HSE06 + spin-orbit coupling predicts that conduction-band electrons in cubic Sn3As4 (P-43m) has a Seebeck coefficient at 900 K and a carrier concentration of 1e+18 cm⁻³ of -585 μV/K, a Seebeck coefficient at 900 K and a carrier concentration of 1e+19 cm⁻³ of -413 μV/K, a Seebeck coefficient at 900 K and a carrier concentration of 1e+20 cm⁻³ of -230 μV/K and a Seebeck coefficient at 900 K and a carrier concentration of 1e+21 cm⁻³ of -97 μV/K.
r2SCAN + spin-orbit coupling predicts that conduction-band electrons in orthorhombic In3TlF10 (Pmma) has a Seebeck coefficient at 900 K and a carrier concentration of 1e+18 cm⁻³ of -669 μV/K, a Seebeck coefficient at 900 K and a carrier concentration of 1e+19 cm⁻³ of -471 μV/K, a Seebeck coefficient at 900 K and a carrier concentration of 1e+20 cm⁻³ of -274 μV/K and a Seebeck coefficient at 900 K and a carrier concentration of 1e+21 cm⁻³ of -90 μV/K.
r2SCAN + spin-orbit coupling predicts that p-type transport in ferroelectric CsH2PO4 (remark: The holes are so heavy that they may hop rather than move in bands, which the calculation assumes) has a Seebeck coefficient at 900 K and a carrier concentration of 1e+18 cm⁻³ of 817 μV/K, a Seebeck coefficient at 900 K and a carrier concentration of 1e+19 cm⁻³ of 618 μV/K, a Seebeck coefficient at 900 K and a carrier concentration of 1e+20 cm⁻³ of 420 μV/K and a Seebeck coefficient at 900 K and a carrier concentration of 1e+21 cm⁻³ of 218 μV/K.
HSE06 + spin-orbit coupling gives conduction-band electrons in rhombohedral SrGa2O7B2 (R32) a Seebeck coefficient at 900 K and a carrier concentration of 1e+18 cm⁻³ of -560 μV/K, a Seebeck coefficient at 900 K and a carrier concentration of 1e+19 cm⁻³ of -362 μV/K and a Seebeck coefficient at 900 K and a carrier concentration of 1e+20 cm⁻³ of -176 μV/K.